{"formula": "an extra Ru atom in amorphous GeSe2", "case": "charge +3, mean over cells' lowest sites", "xc": "r²SCAN", "remark": "a learned potential made the glass; the guest binds to a flaw of the glass in some cells; charge or spin leaves the guest in some cells", "Bader partial charge of ruthenium [e]": 0.45, "spin moment of the whole cell (N↑ − N↓) [μ_B]": 1}
{"formula": "Al-terminated θ-CuAl2(110) / 4 atomic planes of hcp Ti(0001) / Al-terminated θ-CuAl2(110) junction", "case": "bottom layer first, 1, 3 and 1 surface cells matched in that order, strain at most 3.7%, close-packed rows parallel", "xc": "r2SCAN + Landauer transport", "remark": "this method missed its lab check on sharp joins of pure metals; an idealized interface; may not be converged", "AR_↑ [fΩ m²]": 13.4, "spin-down areal resistance [fΩ m²]": 11.3}